Simulation summary

r2SCAN+U and HSE06 predicts that tetragonal WHfScO₆ in P4₂nm has a low-frequency dielectric constant of 34.6. r2SCAN gives orthorhombic Ti₅Ba₆OS₁₅ in C222₁ a low-frequency dielectric constant of 45.4. r2SCAN and r2SCAN+rVV10 predicts that monoclinic As₂TeSe₂ in C2/m has a low-frequency dielectric constant of 74.0. r2SCAN+U and HSE06 gives rhombohedral HfIn₂MnO₆ in R3 a low-frequency dielectric constant of 14.5. r2SCAN and r2SCAN+rVV10 gives tetragonal Ca₂SrBaSb₂O in I4mm a low-frequency dielectric constant of 17.2. r2SCAN and PBEsol+U predicts that cubic Cu₇YO₁₂ in Im3̄ has a low-frequency dielectric constant of 47.7. r2SCAN predicts that tetragonal InNi₂Zr₂Sb in I4̄2d has a low-frequency dielectric constant of 26.6. r2SCAN and r2SCAN+rVV10 predicts that triclinic Bi₂CaF₁₂ in P1̄ has a low-frequency dielectric constant of 5.9. r2SCAN and HSE06 predicts that orthorhombic SnMnLi₂S₄ in Pna2₁ has a low-frequency dielectric constant of 7.0. r2SCAN predicts that monoclinic potassium orthosilicate in P2₁/c has a low-frequency dielectric constant of 7.1. r2SCAN predicts that LaMoO4F in C2/m has a low-frequency dielectric constant of 8.3. PBEsol+U gives monoclinic Rh₃CuCa₂O₈ in Cm a low-frequency dielectric constant of 17.4.